First-principles data

formula & space group & case & theory & remark & result \\
\hline
Cu2HfZr2S8 & C2/m & - & PBEsol+SOC & - & average DOS within approximately ±0.4 eV of the Fermi level 0.402 states/eV per atom \\
Mg3HfIr8 & P3m1 & - & rev-vdW-DF2 & - & average DOS within approximately ±0.4 eV of the Fermi level 0.634 states/eV per atom \\
Co4Au & I4/m & no spin & HISS & - & average DOS within approximately ±0.4 eV of the Fermi level 0.592 states/eV per atom \\
InCuO & P2_1/m & at 4.5 GPa & PBEsol & - & average DOS within approximately ±0.4 eV of the Fermi level 0.186 states/eV per atom \\
MnRh2Cd4 & P4/mmm & on the lattice of MnRh2Ga4 & r2SCAN & - & average DOS within approximately ±0.4 eV of the Fermi level 0.438 states/eV per atom; polycrystalline shear modulus in the Voigt-Reuss-Hill approximation 49.74 GPa; Hill-averaged Young's modulus 140.8 GPa; C11 395.2 GPa; C12 161.2 GPa; C13 262.3 GPa \\
RhSn2 & Cmce & +2% biaxial strain in the (010) plane & HSE12 & - & average DOS within approximately ±0.4 eV of the Fermi level 0.274 states/eV per atom; strain energy per atom 10.31 meV atom⁻¹; avg. in-plane stress (+ = tension) 3.964 GPa \\
Mo6Al7 & R-3m & - & PBEsol & - & average DOS within approximately ±0.4 eV of the Fermi level 0.565 states/eV per atom \\
AlTeS & P21/c & - & PBEsol & doubtful & average DOS within approximately ±0.4 eV of the Fermi level 0.189 states/eV per atom \\
Ni3Pd3Sn2 & P2_1/m & - & r2SCAN & - & average DOS within approximately ±0.4 eV of the Fermi level 0.657 states/eV per atom \\
Mo3InC2 & P6_3/mmc & - & SOGGA & - & average DOS within approximately ±0.4 eV of the Fermi level 0.658 states/eV per atom \\
Ti2Pt3S3Se7 & P3m1 & - & r²SCAN+D3(BJ) & - & average DOS within approximately ±0.4 eV of the Fermi level 0.220 states/eV per atom \\
Nb10Si6C & P-31m & - & PBEsol & - & average DOS within approximately ±0.4 eV of the Fermi level 0.473 states/eV per atom \\
Ta4MoSi3C8 & P3m1 & - & HSE06 & - & average DOS within approximately ±0.4 eV of the Fermi level 0.309 states/eV per atom \\
Co4RhNiAl6 & Imm2 & +0.5% uniaxial strain along [001] & HSE06 & - & average DOS within approximately ±0.4 eV of the Fermi level 0.273 states/eV per atom; electron spin polarization in an energy window around EF 8.98 %; maximum atom-resolved spin moment 1.249 Bohr magnetons \\
W6Si3C2N & P2 & -0.5% biaxial strain in the (001) plane & r²SCAN-L & - & average DOS within approximately ±0.4 eV of the Fermi level 0.477 states/eV per atom \\
La6P2SbAs3 & Cm & on the lattice of Y6P2SbAs3 & HSE06 & - & average DOS within approximately ±0.4 eV of the Fermi level 0.137 states/eV per atom \\